{"formula": "ZrZn2In", "sg": "P4/mmm", "case": "(111) surface", "xc": "RPBE", "RPBE molecular adsorption energy of CO2 [eV]": -0.34}
{"formula": "(210) tetragonal YZn11 surface", "sg": "I4_1/amd, no. 141", "xc": "RPBE", "RPBE molecular adsorption energy of CO2 [eV]": -0.28}
{"formula": "(100) monoclinic FeCo6In3 surface", "sg": "P2_1/m, no. 11", "xc": "RPBE", "RPBE molecular adsorption energy of CO2 [eV]": -0.56}
{"formula": "(105) tetragonal CeZnGe2 surface", "sg": "I4/mmm, no. 139", "xc": "RPBE", "RPBE molecular adsorption energy of CO2 [eV]": -0.71}
{"formula": "Y2AlGe", "sg": "Amm2", "case": "(001) surface", "xc": "RPBE", "RPBE molecular adsorption energy of CO2 [eV]": -1.75}
{"formula": "(010) orthorhombic Y2GaAs surface", "sg": "Cmcm, no. 63", "xc": "RPBE", "RPBE molecular adsorption energy of CO2 [eV]": -1.66}
{"formula": "(116) tetragonal TiGa2 surface", "sg": "I4_1/amd, no. 141", "xc": "RPBE", "RPBE molecular adsorption energy of CO2 [eV]": -1.05}
{"formula": "(010) orthorhombic MgPd2Sn2 surface", "sg": "Pmmn, no. 59", "xc": "RPBE", "RPBE molecular adsorption energy of CO2 [eV]": -0.65}